First-principles data

Q: What does GGA-PBEsol give for a neutral native N interstitial (N_i) in Mo2N3 in Cm (30-atom cell)?
A: The total spin moment per cell is 0.934 μB and the maximum site-projected spin moment is 0.190 μB.

Q: What does LDA give for Mn substituting for V in VN in I41md (1 in 18) (remark: doubtful: the moment doesn't fit the electron count, so bands are partly filled on this k-mesh)?
A: The total spin moment per cell is 1.617 μB and the maximum site-projected spin moment is 1.135 μB.

Q: What does r²SCAN give for Zn replacing Li (Zn_Li) in LiVPO5 in Pnma (1 in 4)?
A: The total spin moment per cell is 5 μB and the maximum site-projected spin moment is 1.304 μB.

Q: What does LDA give for Mn replacing Cu (Mn_Cu) in CuAu-type CuInS2 (1 in 8) (remark: doubtful: the moment doesn't fit the electron count, so bands are partly filled on this k-mesh)?
A: The total spin moment per cell is 4.91 μB and the maximum site-projected spin moment is 3.986 μB.

Task: estimate the LDA result for In substituting for Cd in Mg2Cd2ZnTe5 in I-4m2 (10% In) (remark: doubtful).
Answer: total spin moment per cell 0.460 μB and maximum site-projected spin moment 0.106 μB

Q: What does AM05 give for Ru replacing Sn (Ru_Sn) in orthorhombic Cd2SnO4 (1 in 4)?
A: The total spin moment per cell is 2.063 μB and the maximum site-projected spin moment is 1.483 μB.

Task: estimate the r2SCAN+D3(BJ) result for Re replacing Ge (Re_Ge) in Zr3GeO8 in I-42m (1 in 4).
Answer: total spin moment per cell 1 μB

Task: estimate the GGA-PBEsol result for Li replacing Mg (Li_Mg) in MgLa2MnO6 in R-3 (1 in 4).
Answer: total spin moment per cell 11 μB and maximum site-projected spin moment 2.352 μB

Task: estimate the GGA-PBEsol result for Ti substituting for Ga (site 1 of 2) in SrGa4O7 in C2/c (1 in 8) (remark: doubtful: the moment doesn't fit the electron count, so bands are partly filled on this k-mesh).
Answer: total spin moment per cell 0.612 μB and maximum site-projected spin moment 0.408 μB

Q: What does optB88-vdW give for the neutral O vacancy (V_O) (next to 5 Li and 1 Ta) in Li3TaO4 in C2/m (48-atom cell)?
A: The total spin moment per cell is 0.001 μB and the maximum site-projected spin moment is 0.000 μB.

Q: What does vdW-DF-cx give for Cr replacing Fe (Cr_Fe) in rhombohedral BiFeO3 (1 in 6)?
A: The total spin moment per cell is 2 μB and the maximum site-projected spin moment is 3.703 μB.

Task: estimate the mBEEF result for the neutral Zr vacancy (V_Zr) in Zr2TiGeO8 in C222 (48-atom cell).
Answer: total spin moment per cell 4 μB and maximum site-projected spin moment 0.526 μB